Computed values

Formula	Symmetry	System	Functional	Remark	Result
α-cristobalite SiO2(101) with 4.9 single silanols per nm²	-	reaction O-SiH2(NEt2)* + OH → O-SiH(NEt2)(OH)* + H (ligand's substitution by a radical; following O-H* + SiH2(NEt2)2 → O-SiH2(NEt2)* + HNEt2; the grafted Si is bonded to one O of the surface), 1.63 nm² cell	ωB97M-V//r2SCAN+rVV10	not checked against measurements; includes a rearrangement after desorption	product desorption energy -0.42 eV
tetragonal barium titanate	-	lithium atom occupying a barium lattice site	r2SCAN with HSE06 band edges	the perfect host is probably unstable at 0 K; the host's gap is unsure; the carriers probably lie mostly on the host's atoms; this method missed its lab check	charge-state transition level (1+/1−) referenced to the VBM 0.50 eV; charge-state transition level (1+/1−) under the CBM 2.81 eV
monoclinic hafnium oxide	P2₁/c, No. 14	palladium atom occupying a hafnium lattice site, charge +1, spin 1/2, about C1 symmetry, nucleus: O with 1 Pd at 2.01 Å and 2 Hf at 2.32 to 2.33 Å, with the most spin	r2SCAN on HSE06 geometries	-	¹⁷O CQ -9.60 MHz; spin-up minus spin-down electron count in the atom's Voronoi cell 0.734 electrons
amorphous InZnO_x (In/Zn = 5/1)	-	O atom (neighbours Zn at 1.94 Å (which has 4 O), In at 2.05 Å (5 O), In at 2.20 Å (6 O), In at 2.27 Å (6 O)), defect-free, quenched sample 7	LAK ΔSCF on r2SCAN geometries	not checked against measurements; a learned potential made the glass	O 1s core-level binding energy shift relative to the O average in the defect-free film -0.03 eV
CH₃CH₂I* → CH₂CH₂I* + H* on Rh(111) precovered with 5.0 I/nm²	-	1.01 nm² cell	RPBE//rev-vdW-DF2	not checked against measurements; an adsorbed state may be short-lived	surface reaction energy ΔE, each adsorbate in its own cell 1.23 eV
Al monomer on monolayer WSe₂	-	-	transition-state theory on r2SCAN+rVV10	this method missed its lab check on barriers; the program warned about an electronic state	k_hop per path along the easiest direction (T = 25 °C) 5.5e+09 s⁻¹; k_hop per path along the easiest direction (T = 100 °C) 2e+10 s⁻¹; k_hop per path along the easiest direction (T = 250 °C) 9.2e+10 s⁻¹
α-Al2O3	R-3c	Ag on Al's site, charge 0, spin 1, about C3 symmetry, nucleus: Al with 6 O at 1.85 to 1.97 Å, 2.84 Å from the atom with the most spin, mean of 3 alike	PBEsol on HSE06 geometries	-	quadrupole coupling constant CQ(²⁷Al) -1.83 MHz; spin-up minus spin-down electron count in the atom's Voronoi cell -0.002 electrons
decomposition HCOOH* → HCO* + OH* at 1.6 (EtCp) nm⁻² precoverage on Ir(211)	-	1.82 nm² cell	optB88-vdW//rev-vdW-DF2	the same calculation in rev-vdW-DF2 missed its lab check on clean surfaces' barriers	activation energy from the adsorbed reactant 0.55 eV; reverse barrier height, Eb,rev, from products at infinite separation on the surface 1.39 eV
bilayer of H-MoSeTe (Se-Mo-Te from the bottom) sliding from AbA BcB to AbA CaC stacking	-	sites lettered from the bottom, anions in capitals	HSE06-D3(BJ) on r2SCAN+rVV10 geometries	not checked against measurements	change in the electrostatic potential step (top vacuum minus bottom vacuum) 98.9 mV; switchable 2D sheet polarization (half the size of the change in dipole per area normal to the plane) 0.438 pC/m
amorphous InZnO_x (In/Zn = 1/3)	-	O atom (bonded to 2 In and 2 Zn; 2.92 Å from the defect) at an O vacancy holding one H (charge +1; as H on metal; the missing O was bonded to 4 Zn; nearest metals Zn at 1.9 Å, Zn at 2.0 Å, Zn at 2.0 Å, Zn at 3.0 Å and Zn at 3.5 Å)	r²SCAN	not checked against measurements; a learned potential made the glass; without the cell's charged background, about 0.2 eV higher per unit of positive charge; with the core hole its sign may differ	initial-state O 1s core-level binding energy shift relative to the O average in the defect-free film -0.18 eV; initial-state O 1s core-level binding energy shift relative to the same atom in the defect-free structure 0.04 eV
gas-phase conversion of HfFI₃ to HfF₂I₂ via protonolysis by HF with release of HI	-	-	ωB97X-D3(BJ)	-	entropy of activation at 298 K with respect to the free reactants (singlet channel, 1 bar standard state) -130.3 J/(mol K); ZPE contribution to ΔH‡ relative to the separated reactants on the singlet surface -7.3 kJ/mol
the aqueous cleavage of the In-N bond of In(OH)F(H2O)-NHIn(OH)2(H2O) (a cluster model of InN) by F⁻	-	3 further explicit waters, etchant at 1 mol/L, a path on which the metal first binds the new group	LC-ωPBE-D3(BJ)/SMD//B3LYP-D4	this method missed its lab check; the change with temperature is unreliable; the metal has fewer neighbors than in many solids, so may react far more easily than its film; the metal may hold too few waters; ωB97M-V's barriers on metals are below measured ones; forms with a further bridge, which can be much lower, were left out	log10 of the reaction rate per bond in 1/s from the Eyring equation at 80 °C with 1 M etchant 2.4
metathesis reaction ReCl₅ + SiH(CH₃)₃ → ReHCl₄ + SiCl(CH₃)₃ in the gas phase	-	-	ωB97X-D3(BJ)	-	R_Re–Cl (reacting bond in reactant 1) 2.29 Å; MBO(Re–Cl) for the reacting bond in the first reactant 1.04; first reactant's Hirshfeld charge on rhenium 0.46 e; bond distance d(Si–H) (reactant 2, reacting bond) 1.49 Å; Si–H Mayer bond order in the second reactant (reacting bond) 0.94; Hirshfeld atomic charge q(Si) in the second reactant 0.36 e
oxygen vacancy near the a-SiO₂/β-Ga₂O₃(2̄01) interface	-	0.9 Å into the β-Ga2O3 from interface 2, at a site bonded to 3 Ga	HISS	one site in one model; not converged with the cell's size; the same calculation in HSE06 missed its lab check	(+2/0) charge transition level above the VBM of β-Ga₂O₃ 3.12 eV
perovskite SrTiO3 with 3 Nd for Sr and 3 Al for Ti in 8 formula units	-	one quasi-random cell, stress-free, space group P1, pseudocubic axes a ≤ b ≤ c, single domain at 0 K and fixed strain	GGA-PBEsol	the same calculation in r2SCAN+rVV10 missed its lab check; the cell is polar, so this may be a frozen ferroelectric's response; omits the quantum motion that keeps real SrTiO3 non-polar	average total (electronic + ionic) dielectric constant 106; total (electronic + ionic) dielectric constant along a 120; static dielectric tensor component εbb 150; static dielectric constant along c 48.0
bare (110)-oriented In₀.₅Ga₀.₅As substrate	-	etch step *AsH + HF(g) → F (on 1 Ga) + *AsH-H (HF splitting its H-F bond; once the site has reacted with 1 HF), 1.46 nm² cell	transition-state theory on RPBE//r2SCAN+rVV10	not checked against measurements; a lower path may exist; the alloy is an ordered stand-in	log10 of the elementary-step rate per free surface site in s⁻¹ from the gas at p = 1 Torr and T = 250 °C -2.7; log10 of the elementary-step rate per free surface site in s⁻¹ from the gas at p = 1 Torr and T = 600 °C 0.1; base-10 logarithm of the first-order rate constant in s⁻¹ for reaction of the adsorbed reactant at 25 °C -6.9; base-10 logarithm of the first-order rate constant in s⁻¹ for reaction of the adsorbed reactant at 250 °C 2.4; base-10 logarithm of the first-order rate constant in s⁻¹ for reaction of the adsorbed reactant at 600 °C 7.5
single S_Si defect 5.6 Å beneath the Si-terminated ZrSi₂(021) surface	-	axes c < a < b	BEEF-vdW on rescaled rev-vdW-DF2 geometries	the same calculation in rev-vdW-DF2 missed its lab check on pure metals	substitution energy of S for Si (S referenced to gas-phase H₂S minus H₂, Si to solid Si) 0.26 eV
Si₃H₈ on Si-terminated NbSi₂(101̄2) with 6.5 Br atoms per nm² preadsorbed	-	1.53 nm² cell	rev-vdW-DF2	this method missed its lab check on clean surfaces; the surface itself rearranges; an adsorbed state may be short-lived	adsorption energy E_ads (negative = bound) -0.43 eV
ZrO₂ (polar orthorhombic, No. 29) doped with Y on 6.25% of cation sites and Cl on 3.12% of anion sites	-	stress-free, one quasi-random Zr30Y2O62Cl2 cell	r²SCAN	not checked against measurements	bulk modulus (Voigt–Reuss–Hill average) 183 GPa; GH 97 GPa
Ge(100)-(2×1), with one OH and one H on each dimer, and every OH on the same side of the row	-	etch step (*Ge)2(*GeH)Ge(OH) + HCl(g) → (*Ge)(*GeH)GeCl(OH) + *GeH (HCl breaking the Ge-Ge back bond), at the Ge that starts bonded to O at 1.80, Ge at 2.44, Ge at 2.45 and Ge at 2.52 Å, whose 2.45 Å bond breaks, 1.28 nm² cell	transition-state theory on rev-vdW-DF2//r2SCAN+rVV10	r2SCAN+rVV10 missed its lab check on barriers; a higher saddle may lie on the way; a lower path may exist; a proton is already shared or passed in the adsorbed state; the saddle covers only a later part of the step	base-10 logarithm of the first-order rate constant in s⁻¹ for reaction of the adsorbed reactant at 25 °C -18.9; base-10 logarithm of the first-order rate constant in s⁻¹ for reaction of the adsorbed reactant at 250 °C -4.8; base-10 logarithm of the first-order rate constant in s⁻¹ for reaction of the adsorbed reactant at 600 °C 2.7
the second intermediate in the aqueous cleavage of the Si-Sb bond of SiH2(OH)-SbH2 (a cluster model of antimony-doped silicon) by water (helped by NH3)	-	3 further explicit waters, etchant at 1 mol/L, associative path; at this point: with the bond broken and a new group on the center	B3LYP-D4/C-PCM	-	r(Si–Sb_leaving) 4.472 Å
OH-terminated anatase TiO₂(001) (4.7 terminal OH nm⁻²)	-	surface O atom (bonded to Ti, and to Zr of the adsorbate; level with the adsorbate-free surface's top heavy atom) beside reacted Zr(NMe2)4 (turned into C8H26N4Zr (with H2 from the slab, on O)), coverage 0.78 per nm²	PBEsol ΔSCF on r2SCAN+rVV10 geometries	its lab check passed, but had no case like this; the real surface's full reconstruction is left out; other products may be lower	O 1s binding energy (referenced to the vacuum level of the adsorbate-free surface, calibrated to one measured line) 535.43 eV; oxygen 1s core-electron binding energy shift (ΔCEBE) from the same level in the substrate -0.26 eV
amorphous GaZnO_x (Ga/Zn = 1/5)	-	O atom (bonded to 2 Ga and 1 Zn; 3.84 Å from the defect) at interstitial H (charge -1; as a hydroxyl; nearest metals Zn at 2.5 Å, Zn at 2.5 Å, Zn at 3.3 Å, Zn at 3.4 Å and Zn at 3.6 Å)	LAK on r2SCAN geometries	such values missed their lab check; a learned potential made the glass; it may ionize in a larger cell; metals trap two of the electrons, and in HSE06 such forms are almost never as stable as charge +1	C_Q(¹⁷O) 4.19 MHz
C-on-Si substitutional center near the interface of SiO₂ with the polar basal planes of 4H-SiC	-	3.8 Å into the 4H-SiC from interface 2, the C face, (000-1), of 4H-SiC against SiO2	r²SCAN	one site in one model; one charge is only metastable; its depth differs with its charge; the same calculation in HSE06 missed its lab check	+1/0 CTL referenced to the 4H-SiC VBM -0.47 eV